compound & system & functional & remark & molecular adsorption energy (negative if bound) [eV] \\
\hline
amorphous SiO₂ surface with an OH density of 4.1 nm⁻² & tetrakis(ethylmethylamido)hafnium adsorbed on a full inhibitor layer of butylphosphonic acid (bound by BuPO3H2 + OH* → PC4H10O3* + H2O; 3.4 per nm²), in-plane cell area 1.45 nm² & HSE06-D3(BJ)//r2SCAN+rVV10 & not checked against measurements; one patch of a glass that a learned potential made; the slab has a lower form & -1.01 \\